{"compound": "CsRbGeCl₄", "space_group": "I4mm, #107", "method": "r2SCAN+rVV10", "conduction-band effective mass [mₑ]": 0.34}
{"compound": "Li₂PbNiO₄", "space_group": "Imma, #74", "method": "r2SCAN+U", "conduction-band effective mass [mₑ]": 0.46}